r2SCAN molecular dynamics gives the recoil ejection of F from the surface of initially bare diamond(100), with symmetric dimers (2×1), then modified (added F: 4.0 per nm²) (kick along the outward normal to the F atom, which has 1 F-C bond to the surface and is outermost, 1.01 nm² cell at 0 K, one trajectory after a recoil of 5.59 eV) a kinetic energy of the fluorine atom's motion normal to the surface at 7.6 fs into the trajectory of 3.80 eV, a kinetic energy of the fluorine atom's motion normal to the surface at 17.61 fs into the trajectory of 1.85 eV, a kinetic energy of the fluorine atom's motion normal to the surface at 31.84 fs into the trajectory of 0.93 eV and a kinetic energy of the fluorine atom's motion normal to the surface at 50.04 fs into the trajectory of 0.62 eV.